Simulation summary

Pb2ZrTiO6 [P4mm] (-3% biaxial strain in the (001) plane, other dimensions held) was studied in HSE06 hybrid DFT (remark: doubtful: it includes the strain energy of another functional's geometry), where its energy relative to the unstrained cell equals 13.22 meV/atom.

ScGe2SbTe5 [P3m1, #156] (at 2 GPa) was studied in rev-vdW-DF2, where its lattice constant a equals 4.158 Å, its lattice constant c equals 16.80 Å, its density equals 6.272 g/cm³, its mean distance to the nearest neighbour equals 2.900 Å, its shortest distance from Sb to its first shell of neighbours equals 2.949 Å and its longest distance from Sb to its first shell of neighbours equals 3.231 Å.

LiNaO [P4/nmm] (-2.4% biaxial strain in the (001) plane) was studied in GGA-PBEsol, where its lowest optical phonon at the zone centre (negative if imaginary) equals 198.3 cm⁻¹ and its mean electronic relative permittivity equals 2.963.

Hf3CN2 [P-3m1] (-1% uniaxial strain along [0001]) was studied in DFT-LDA, where its volume equals 11 Å³ per atom.

Ge2SiN4 [Pm, #6] was studied in GGA-PBEsol, where its volume equals 12 Å³ per atom.

Within GGA-PBE, AlZr2N MAX phase (+0.8% biaxial strain in the (0001) plane) is found to have a volume of 17 Å³ per atom.

In the lab, unstrained AlN (wurtzite, P63mc) shows a static permittivity of 8.5 (approximate). Within GGA-PBEsol, wurtzite AlN [P63mc] (+1.6% biaxial strain in the (10-10) plane, other dimensions held) is found to have a static dielectric constant of 9.

ZrTiBa2O6 [P4/mmm, #123] (at 4.5 GPa) was studied in PET-OMAD-S (machine-learned potential), where its volume equals 13 Å³ per atom.

Within GFN1-xTB (tight binding), TiO2 [P6222, #180] is found to have an energy relative to the P3121 structure of 0.00 meV/atom.

Within PET-OMat-S (machine-learned potential), FeRuBi2O6 [R3, #146] (-1% biaxial strain in the (0001) plane) is found to have an energy relative to the unstrained cell of 1.801 meV/atom and a mean in-plane stress, positive in tension of -2.154 GPa.

AlCo2Ti [P4/mmm, #123] (-4.5% uniaxial strain along [001], other dimensions held) was studied in SevenNet-0 (machine-learned potential), where its energy relative to the unstrained cell equals 19.35 meV/atom and its uniaxial stress, positive in tension equals -11.10 GPa.

Within GGA-PBEsol, PbSi3C2Ge2 [P3m1] is found to have a formation energy of 0.5 eV per atom.